Calculated properties

Compound  Space group  Theory  Remark  Energy of mixing from MgZnSe2 and MgZnTe2 in the R3m structure [meV/atom]
Mg2Zn2TeSe3  No. 160  MACE-MPA-0 (machine-learned potential)  doubtful: the cell and its end members may not have kept one structure  45.48